DFT results

* gas-phase ligand exchange Sb(N(CH3)2)3 + AlCl3 → Sb(N(CH3)2)2Cl + Al(N(CH3)2)Cl2: ωB97X-D3(BJ) new Sb–Cl bond length in the first product 2.39 Å, Mayer bond order between the newly bonded Sb and Cl atoms in the first product 0.91, Sb Hirshfeld charge (first product) 0.47 e, interatomic distance R(Al-N) of the newly created bond in the second product 1.75 Å, Mayer bond order between the newly bonded Al and N atoms in the second product 1.25, partial atomic charge of aluminum in the second product (Hirshfeld method) 0.55 e
* reaction SiH2Cl2* → SiHCl2* + H* on Si-terminated PtSi(011) (axes b < a < c) precovered with 3.8 CH2CHCH2 per nm², slab cell with a surface area of 1.58 nm²: rev-vdW-DF2 (remark: this method missed its lab check on clean surfaces' barriers; it binds differently on the clean surface) ΔE_TS relative to the clean surface (gas-phase reference for both) 0.39 eV
* 4H-silicon carbide, pair made of Si-site P and Si-site Mg, lowest-energy structure taken separately for each charge: DFT-HSE06 (remark: not checked against measurements) ε(0/-1) − E_VBM at ΔV/V = -1.5% (hydrostatic) 0.839 eV, ε(0/-1) − E_VBM at ΔV/V = +1.5% (hydrostatic) 0.834 eV, (0/-1) charge transition level above the VBM at -2% biaxial strain in the (001) plane 0.826 eV, (0/-1) charge transition level above the VBM at +2% biaxial strain in the (001) plane 0.702 eV, Fermi level above E_V at which the stable charge state changes between 0 and -1, for the lowest-energy defect orientation at -1% strain under uniaxial stress along [100] 0.811 eV, Fermi level above E_V at which the stable charge state changes between 0 and -1, for the lowest-energy defect orientation at +1% strain under uniaxial stress along [100] 0.820 eV
* reaction Al(EtCp)(CH3)2* → Al(CH3)2* + (EtCp)* on Al-terminated RuAl(100): harmonic transition-state theory on optB88-vdW//rev-vdW-DF2 (remark: the same calculation in rev-vdW-DF2 missed its lab check on barriers; an adsorbate's ring lies on the surface, and has nearly left its metal) base-10 logarithm of the forward reaction rate constant in s⁻¹ at 200 °C 7.9, base-10 logarithm of the forward reaction rate constant in s⁻¹ at 300 °C 8.7, base-10 logarithm of the forward reaction rate constant in s⁻¹ at 400 °C 9.2
* low-cristobalite SiO₂(101) carrying 4.9 single silanol (≡Si–OH) sites per nm², etch step (*NH)SiF3 + HF(g) → *NH2 + SiF4(g) (HF breaking the last Si-N back bond), A_cell = 1.63 nm²: RPBE//r2SCAN+rVV10 (remark: not checked against measurements; the reference surface relaxed to a lower form) ΔE_ads prior to reaction (< 0 when bound) -0.23 eV, reaction energy ΔE_r (free reactants → free products) -0.71 eV, reaction energy E_rxn (separated reactants to separated products, best of the sites sampled) -0.76 eV, final-state energy relative to the separated reactants (products still adsorbed) -0.44 eV, desorption energy E_des of the volatile product -0.27 eV
* hexagonal gallium(III) nitride, pair made of a vacancy on the N sublattice and Ga-site Ca, charge 0, atom: Ca with 3 N at 2.22 to 2.25 Å, part of the defect: r2SCAN ΔSCF (remark: such values missed their lab check, which had only other elements) Ca 2p BE shift referenced to the calcium-on-gallium defect with charge -1 1.06 eV, initial-state term of ΔE_B(Ca 2p) (reference: Ca on the Ga site, defect charge -1) 1.26 eV, Ca 2p XPS shift due to final-state effects (referenced to calcium substituting for gallium in the -1 charge state) -0.20 eV
* hexagonal TiB₂ (titanium diboride) [P6/mmm], AlB₂ prototype, [0001] tensile loading, all other stresses zero: DFT-r2SCAN (remark: this method missed its lab check; in r2SCAN an instability sets in before the peak) ideal tensile strength (first maximum of the true stress) 63.6 GPa, normalised ideal strength σ_id/E 0.145
* m-zirconium dioxide, pair made of interstitial H and Zr-site Ta, charge -1, spin 1/2, about C1 symmetry, nucleus: Ta with 1 H at 1.81 Å and 7 O at 2.07 to 2.32 Å, part of the defect and with the most spin: DD-PBE0 on HSE06 geometries (remark: transition-metal guests' couplings missed their lab check; much of the isotropic part may be the PAW potential's error; the PAW potential made test molecules' isotropic parts too large; the orbital term is left out, and may be large; the isotropic part lacks core polarization) ¹⁸¹Ta isotropic hyperfine constant a -558 MHz
* Nb_Ta in a-Cu₅₀Ta₅₀, average over sites: DFT-r2SCAN (remark: not checked against measurements; a learned potential made the glass; only 2 sites gave a value) substitution energy relative to bulk Nb and bulk Ta -0.03 eV
* tetragonal HfSiO₄ (hafnium orthosilicate) [I4₁/amd], pair made of Hf-site Y and Hf-site Y, charge 0, spin 1, about C2h symmetry, nucleus: O with 1 Si at 1.60 Å and 2 Hf at 2.13 to 2.29 Å, 2.67 Å from the atom with the most spin, mean of 4 alike: DD-PBE0 on HSE06 geometries ¹⁷O Fermi contact term -1.31 MHz, electron–nuclear dipolar coupling constant T for ¹⁷O (A∥ = A_iso + 2T) -3.96 MHz, net unpaired spin inside the atomic Voronoi polyhedron 0.042 electrons
* graphene-supported Zn_2 cluster, lowest-energy structure found, unreacted with the surface: r2SCAN+rVV10 (remark: this method missed its lab check) energy released per atom when isolated adatoms aggregate into the cluster (positive if exothermic) 0.05 eV, energy to remove one atom from the cluster as an isolated adatom 0.10 eV, energy per atom relative to the bulk metal 1.49 eV, mean adsorption energy per atom relative to free atoms (positive = exothermic) 0.19 eV
* Ga-Zn-O in the amorphous phase (Ga:Zn at. ratio 5:1), Zn atom (neighbours O at 1.89, 1.95, 2.03 and 2.08 Å; nearest metal Ga at 2.99 Å; 3.84 Å from the defect) at interstitial H (charge +1; as a hydroxyl; nearest metals Ga at 2.3 Å, Zn at 2.3 Å, Ga at 2.7 Å, Ga at 3.0 Å and Ga at 3.6 Å): r2SCAN ΔSCF (remark: not checked against measurements; a learned potential made the glass; without the cell's charged background, about 0.2 eV higher per unit of positive charge) Zn 2p binding energy relative to the average for zinc in the defect-free film -0.05 eV
* Ru diffusion along the Σ3(111)[11̄0] symmetric tilt GB in bcc Mo: DFT-PBEsol (remark: the same calculation in r2SCAN missed its lab check) Q = E_f + E_m along [11̄0] (E_f = 0 if no defect must form) 2.24 eV, Q = E_f + E_m along [112̄] (E_f = 0 if no defect must form) 2.24 eV, change in diffusion activation energy from bulk to boundary (direction of lowest activation energy) -1.52 eV, activation energy in the easiest direction minus the bulk value, plus the segregation energy -2.63 eV
* perovskite-type BaZrO₃ co-doped on the Ba sublattice with 1 Bi and 1 Na per 8 formula units, lowest-energy configuration found, zero stress, space group Pm, pseudocubic axes a ≤ b ≤ c, single-domain response at 0 K and constant strain: DFT (LDA) (remark: not checked against measurements; the cell is polar, so this may be a frozen ferroelectric's response) relative permittivity ε_r in the b direction from the D–E chord between ±1 MV/cm 48.5, b-axis induced polarization at E = 1 MV/cm (stiffer bias polarity) 4.05 μC/cm2, energy stored per unit volume in a 1 MV/cm field along the stiffer of the ±b directions 2.01 J/cm³, b-axis polarization induced by a 1 MV/cm field of the softer polarity 4.36 μC/cm2, dielectric energy density at 1 MV/cm applied in the more easily polarised sense of the b axis 2.23 J/cm³
* cubic yttria, pair made of Y-site Si and Y-site Hf, charge -1, C1 symmetry, further mode above the host's phonon bands: the only one, largest on an O with 1 Hf, 2 Y and 1 O as neighbours: DFT-r2SCAN harmonic wavenumber ν̃ 738 cm-1
* amorphous InGaZnO₄ with a surface OH density of 6.9 nm⁻², N atom (in C12H33HfN4; bonded to 2 C and Hf, and to Ga of the surface) of reacted Hf(NEtMe)4 (turned into C12H33HfN4 (with H from the slab, on Ga and O)), areal coverage of 0.43 per square nanometer: r2SCAN on r2SCAN+rVV10 geometries (remark: one small patch, and a learned potential made the glass; the surface is metastable, as it has a lower form; other products may be lower) N Bader charge (ground state) -1.25 e, final-state Bader charge of N, including the core-hole charge -1.19 e, ΔN_Bader of the adsorbate (core-hole state minus ground state, overestimates charge transfer) 0.25